Simulation summary

According to rev-vdW-DF2, the decomposition of WOF4* to WOF3* + F* over silicon-terminated tetragonal WSi2(112) with preadsorbed iodine (5.6 atoms/nm²) (A = 1.24 nm²) (remark: the layer has a lower arrangement that the search missed; the surface itself rearranges; the layer rearranges into a higher form than its reference, and a lower one may exist; may include a further rebuilding of the surface) has a W-F bond length in the transition state (breaking bond) of 2.60 angstrom, a transition-state imaginary-mode wavenumber with immobile slab atoms, sign dropped of 40 cm-1, a q_ads(TS), net Bader charge of -0.74 e and a ΔZPE‡ (forward) of -0.03 eV.